Simulation summary

According to LDA, delafossite CuInO2 (R-3m) has a lowest q = 0 optical phonon frequency ν_opt (minus sign if imaginary) of 128.6 cm-1.
According to PET-OMAD-S (machine-learned potential), fluorite-type Al2Cu (ε_biax = -3% in the (001) plane, all other strains zero) has a lowest q = 0 optical phonon frequency ν_opt (minus sign if imaginary) of 287.9 cm-1.
According to bond-order (force field), Cd4Se3Te (P3m1) (+1.5% uniaxial strain along [0001]) has a lowest q = 0 optical phonon frequency ν_opt (minus sign if imaginary) of 37.28 cm-1.
At the PET-OMat-S (machine-learned potential) level, Hf2CoNi2Si4 (Imm2) shows a lowest q = 0 optical phonon frequency ν_opt (minus sign if imaginary) of 40.17 cm-1.